Ta$_{3}$NbC$_{5}$ in Cm
functional: DFT (r2SCAN)
density of states within about 0.4 eV of the Fermi level: 0.338 states/eV per atom
energy of mixing from Ta4C5 and Nb4C5 in the I4/m structure: 0.221 meV/atom

delta-Pd$_{2}$Al$_{3}$, Nb$_\text{Pd}$ center, 1 out of 18
functional: DFT-PBEsol
density of states within about 0.4 eV of the Fermi level: 0.327 states/eV per atom

AuCu5Sn3Bi3 in P3m1, neutral Au-on-Sn antisite (site 2 of 3), 36-atom cell
functional: mBEEF
density of states within about 0.4 eV of the Fermi level: 0.367 states/eV per atom

Ba$_{8}$Sb$_{5}$Te in I$\bar{4}$, neutral V$_\text{Sb}$ center (site 2 of 2), 28 atoms/cell
functional: HISS
remark: doubtful: the average over energy may be far from the value at the Fermi level itself, and can even change the other way
density of states within about 0.4 eV of the Fermi level: 0.099 states/eV per atom

LaPdGeP in P4/nmm
functional: HSEsol
density of states within about 0.4 eV of the Fermi level: 0.382 states/eV per atom

Sc3RuAl2 in P4/mmm
functional: hybrid DFT (HSE06)
density of states within about 0.4 eV of the Fermi level: 0.279 states/eV per atom

Nb$_{3}$Te$_{4}$ in P6$_{3}$/m, Mg$_\text{Nb}$ center, 1 out of 18
functional: TM
density of states within about 0.4 eV of the Fermi level: 0.434 states/eV per atom

Zr$_{2}$V$_{3}$W in R$\bar{3}$m, neutral vanadium antisite on the tungsten site, 24 atoms/cell
functional: DFT (r2SCAN)
density of states within about 0.4 eV of the Fermi level: 1.521 states/eV per atom